Crystal & Symmetry & experimental value & Functional & Result \\
\hline
CrVO4 & Pmn2_1, orthorhombic & - & r2SCAN+U shifted to the HSE06 gap & index of refraction for a-polarized light (589 nm) 3.44; refractive index at 589 nm for light polarized along b 3.23; refractive index for 589 nm light polarised parallel to the c-axis 3.50 \\
NaCoCl4 & P-1 & - & r2SCAN+U shifted to the HSE06 gap & refractive index at 589 nm nearly normal to the ac plane 2.04; refractive index n at 48° from [100] (λ = 589 nm) 2.19; principal refractive index at 589 nm (axis inclined 36° to c) 2.38 \\
β-UO2(SO4) & P21/c & - & r2SCAN shifted to the HSE06 gap & refractive index n at 4° from [100] (λ = 589 nm) 1.77; refractive index at 589 nm nearly normal to the ab plane 1.79; refractive index at 589 nm for light polarized along b 1.83 \\
Sr3In2O6 & I4/mmm, tetragonal & - & r2SCAN shifted to the HSE06 gap & ordinary index no at 589 nm (E ⊥ c) 1.99; refractive index for 589 nm light polarised parallel to the c-axis 1.94 \\
RbAgMnBr6 & P312, trigonal & - & r2SCAN+U+rVV10 shifted to the HSE06 gap & ordinary index no at 589 nm (E ⊥ c) 1.94; refractive index for 589 nm light polarised parallel to the c-axis 1.83 \\
In2S3 & C2/m, monoclinic & In2S3 (γ, P-3m1): refractive index = 2.84 (300 K, Sb-doped) & r2SCAN shifted to the HSE06 gap & principal refractive index at 589 nm (axis inclined 46° to c) 2.87; refractive index at 589 nm for light polarized along b 2.94; refractive index n at 26° from [100] (λ = 589 nm) 2.95 \\
MgMnInO4 & P4_122, tetragonal & - & r2SCAN+U shifted to the HSE06 gap & ordinary index no at 589 nm (E ⊥ c) 2.10; refractive index for 589 nm light polarised parallel to the c-axis 1.97 \\
LiS2 & P21/c & - & r2SCAN shifted to the HSE06 gap & principal refractive index at 589 nm (axis inclined 31° to c) 2.18; refractive index at 589 nm for light polarized along b 2.54; refractive index n at 36° from [100] (λ = 589 nm) 2.55 \\
KAlS2 & C2/c, monoclinic & - & r2SCAN+rVV10 shifted to the HSE06 gap & refractive index at 589 nm for light polarized along b 1.93; refractive index at 589 nm nearly normal to the bc plane 1.95; principal refractive index at 589 nm (axis inclined 7° to c) 2.02 \\
C8H20Cl2N2O3Pt & P-1, triclinic & - & r2SCAN+rVV10 shifted to the HSE06 gap & principal refractive index at 589 nm (axis inclined 14° to c) 1.74; index of refraction at 589 nm along a principal axis tilted 11° from b 1.78; refractive index n at 18° from [100] (λ = 589 nm) 1.80 \\
Ca2AlOsO6 & P2_1/c, monoclinic & - & r2SCAN shifted to the HSE06 gap & refractive index n at 10° from [100] (λ = 589 nm) 2.34; refractive index at 589 nm for light polarized along b 2.35; principal refractive index at 589 nm (axis inclined 45° to c) 2.46 \\
Pb2Mg(BO3)2 & C2/m, monoclinic & - & r2SCAN shifted to the HSE06 gap & refractive index at 589 nm nearly normal to the ab plane 2.09; refractive index at 589 nm for light polarized along b 2.20; refractive index n at 9° from [100] (λ = 589 nm) 2.25 \\
FeSi4P4 & P1, triclinic & - & r2SCAN shifted to the HSE06 gap & principal refractive index at 589 nm (axis inclined 23° to c) 4.02; refractive index at 589 nm nearly normal to the ac plane 4.10; refractive index n at 45° from [100] (λ = 589 nm) 4.26 \\
K4Y3UTe8 & R-3m, rhombohedral & - & r2SCAN+rVV10 shifted to the HSE06 gap & ordinary index no at 589 nm (E ⊥ c) 2.43; refractive index for 589 nm light polarised parallel to the c-axis 2.37 \\
CsAlP2Se6S & C2, monoclinic & - & r2SCAN+rVV10 shifted to the HSE06 gap & refractive index at 589 nm nearly normal to the ab plane 2.44; refractive index at 589 nm for light polarized along b 2.61; refractive index n at 7° from [100] (λ = 589 nm) 2.73 \\
YScSe3 & C2/m & - & r2SCAN+rVV10 shifted to the HSE06 gap & refractive index at 589 nm for light polarized along b 3.02; refractive index n at 25° from [100] (λ = 589 nm) 3.13; principal refractive index at 589 nm (axis inclined 45° to c) 3.16 \\